First-principles data

Task: estimate the DFT-PBEsol result for the band of the antisymmetric Hf-O stretch of O bonded to three Hf (the 2nd highest in wavenumber of 3 such; one mode per cell) at the reacting site before the step O-H* + (O)2HfCl2* → (O)3HfCl* + HCl (earlier: HfCl4 binds at O-H and loses Cl as HCl, then the grafted group loses Cl as HCl to another O-H; one surface proton had also moved) on hydroxylated (001) surface of monoclinic HfO2 with 7.6 bridging OH groups per nm² (lateral cell size 1.1 nm²) (remark: such values missed their lab check in r2SCAN+rVV10).
Answer: harmonic wavenumber 630 cm-1

Q: What does rev-vdW-DF2 give for the band of the symmetric C-H stretch of CH3 bonded to C (2 modes per cell) at the reacting site before the step O-SiH2(NEt2)* + H2O → O-SiH2(OH)* + HNEt2 (earlier: SiH2(NEt2)2 binds at O-H and loses NEt2 as HNEt2) on a-InGaZnO4 surface at a coverage of 6.9 OH/nm² (lateral cell size 1.2 nm²) (remark: such values missed their lab check in r2SCAN+rVV10; one small patch, and a learned potential made the glass)?
A: The harmonic wavenumber (intensity-weighted mean) is 2939 cm-1.

Task: estimate the rev-vdW-DF2 result for the band of the C-C stretch of CH3 bonded to C (mixed with the rock of CH3 bonded to C; one mode per cell) at the reacting site before the step O-Ru(EtCp)* + N2H4 → O-Ru(NHNH2)* + EtCpH (earlier: Ru(EtCp)(dmpd) binds at O-H and loses dmpd as Hdmpd; dmpd = 2,4-dimethylpentadienyl) on α-cristobalite SiO2(101) with 4.9 single silanols per nm² (1.6 nm² cell) (remark: such values missed their lab check in r2SCAN+rVV10).
Answer: harmonic wavenumber 965 cm-1

Task: estimate the HSE06 at r2SCAN's lattice result for Si on Zn's site next to a vacancy of Zn in wurtzite ZnO (P63mc) (charge 0, C1 symmetry, local vibrational mode: the highest of 5 found about its light atoms, mainly a stretch of O-Si) (remark: its lab check passed, but had no case like this; further local modes may be missing).
Answer: harmonic wavenumber 950 cm-1

Task: estimate the r2SCAN+rVV10 result for a loss peak (mostly the C-H stretch of CH3 bonded to Mo and Si) in the infrared difference spectrum (after less before, reacting groups only, field normal to the surface, 20 cm-1 line width) of the step Cl* + SiMe3* → SiMe3Cl (earlier: SiMe3Cl dissociates at its bond to Cl) on pristine Mo(110) slab (lateral cell size 1.1 nm²) (remark: such values missed their lab check in r2SCAN+rVV10; the product may have lower forms).
Answer: harmonic wavenumber 3030 cm-1

Task: estimate the RPBE at r2SCAN's lattice result for substitutional beryllium on the gallium site paired with gallium on the arsenic site in zinc-blende gallium(III) arsenide (charge -1, C3v symmetry, local vibrational mode: the highest of 2, 2-fold degenerate).
Answer: harmonic wavenumber (64-site cell, one k-point) 561 cm-1

Task: estimate the DFT-HSE06 result for substitutional nitrogen on the selenium site paired with substitutional phosphorus on the selenium site in 2H-tungsten diselenide (2H polytype, at the measured lattice, charge 0, C1 symmetry, local vibrational mode: the 2nd highest of 7).
Answer: harmonic wavenumber 609 cm-1

Q: What does rev-vdW-DF2 give for the band of the twist of BH2 bonded to Ge and Si (mixed with the Ge-B stretch of BH2 bonded to Ge and Si; one mode per cell) at the reacting site after the step BH3(g) + H* → BH2* + H2(g) (at a surface Ge atom next to Si) on H/Si(001)-(2×1) (lateral cell size 2.4 nm²) (remark: the product may have lower forms)?
A: The harmonic wavenumber is 568 cm-1.

Task: estimate the rev-vdW-DF2 result for the band of the bend of NH bonded to two Si (2 modes per cell) at the reacting site before the step N-H* + B2H6 → N-B2H5* + H2 on β-Si3N4(0001) with NH2 and NH coverages of 6.0 and 6.0 nm⁻² (lateral cell size 1.5 nm²) (remark: such values missed their lab check in r2SCAN+rVV10).
Answer: harmonic wavenumber (intensity-weighted mean) 1185 cm-1

Task: estimate the r2SCAN+rVV10 result for the band of the umbrella of CH3 bonded to N (3 modes per cell) at the reacting site after the step Si-H* + Hf(NEtMe)4 → Si-Hf(NEtMe)3* + HNEtMe on H-passivated Si0.5Ge0.5(100)-2×1 surface with one H atom per dimer atom (lateral cell size 1.2 nm²) (remark: one random arrangement of the alloy; the product may have lower forms).
Answer: harmonic wavenumber (intensity-weighted mean) 1437 cm-1 and harmonic wavenumber with D in place of H 1093 cm-1

Task: estimate the DFT-r2SCAN result for substitutional nitrogen on the oxygen site paired with a vacant yttrium site in C-type yttrium(III) oxide (charge -3, C1 symmetry, local vibrational mode: the only one found about its light atoms) (remark: its lab check passed, but had no case like this; may lie within the host's longitudinal optical band).
Answer: harmonic wavenumber 627 cm-1

Q: What does DFT-r2SCAN give for substitutional fluorine on the oxygen site paired with substitutional silicon on the lanthanum site in A-lanthanum(III) oxide (charge +2, at a 6-fold site of O, Cs symmetry, local vibrational mode: the 4th highest of 4, mainly a stretch of O-Si) (remark: its lab check passed, but had no case like this)?
A: The harmonic wavenumber is 773 cm-1 and the harmonic wavenumber (³⁰Si in place of ²⁸Si at the defect's Si) is 762 cm-1.

Q: What does PBEsol at r2SCAN's lattice give for substitutional lithium on the indium site in zinc-blende indium(III) phosphide (charge -2, Td symmetry, local vibrational mode: the highest of 3, 3-fold degenerate)?
A: The harmonic wavenumber (64-site cell, one k-point) is 416 cm-1.

Q: What does RPBE at r2SCAN's lattice give for substitutional manganese on the gallium site paired with a native nitrogen interstitial in wurtzite gallium(III) nitride (P63mc) (charge -1, Cs symmetry, local vibrational mode: the 3rd highest of 3, in a phonon gap) (remark: its lab check passed, but had no case like this)?
A: The harmonic wavenumber is 419 cm-1.

Task: estimate the PBEsol at r2SCAN's lattice result for substitutional silicon on the aluminum site paired with substitutional silicon on the aluminum site in θ-aluminium oxide (C2/m) (charge -2, Cs symmetry, local vibrational mode: the only one, mainly a stretch of O-Si) (remark: its lab check passed, but had no case like this; may lie within the host's longitudinal optical band).
Answer: harmonic wavenumber 976 cm-1

Task: estimate the r2SCAN+rVV10 result for the band of the umbrella of CH3 bonded to N (mixed with the antisymmetric deformation of CH3 bonded to N; 2 modes per cell) at the reacting site before the step NMe2* → MeN=CH2* + H* (earlier: NMe2 is adsorbed alone) on pristine Ru(0001) slab (lateral cell size 1.0 nm²) (remark: such values missed their lab check in r2SCAN+rVV10).
Answer: harmonic wavenumber (intensity-weighted mean) 1448 cm-1 and harmonic wavenumber with D in place of H 1063 cm-1